Crystal; Space group; System; Theory; Remark; Result
NaCdSb; P63/mmc; -; SCAN; doubtful: it includes the strain energy of another functional's geometry; ΔE_f -0.33 eV/atom
barium silver gold oxide (Ba2AgAuO4); No. 12; -; HSE06; -; "computed lowest direct bandgap 2.695 eV; directionally averaged hole effective mass (harmonic mean) 1.110 m_e; Hill shear modulus 24.35 GPa; Young's modulus (Voigt–Reuss–Hill average) 66.19 GPa; Poisson's ratio (Voigt–Reuss–Hill average) 0.359; longitudinal acoustic velocity (polycrystalline average) 3.846 km s⁻¹"
BaMgCu2Al2 intermetallic; No. 164; -; r2SCAN; -; lowest zone-centre optic mode frequency (negative when imaginary) 74.34 cm-1
Hf2Al; P63/mmc; -; r2SCAN; -; ρλ along the c-axis 11.12 10⁻¹⁶ Ω m²
CrPt4Pd intermetallic; No. 47; -; r2SCAN; -; computed energy gap 0.00 eV
scandium lutetium aluminum oxide (ScLu2AlO6); No. 12; on the lattice of ScIn2AlO6; r2SCAN; -; computed lowest direct bandgap 4.585 eV
barium gold nitride (Ba2AuN); No. 160; -; HSE06; -; computed energy gap 1.47 eV
HfFe2Pd9 intermetallic; No. 164; -; HISS; not the ground state; average volume per atom 15.0 Å³/atom